Crystal, Symmetry, Case, Functional, Remark, Spin polarization P close to the Fermi level [%]
CoCu7 (010), P2_1/m, film 3.7 angstroms in thickness, HSE06, doubtful, 13.83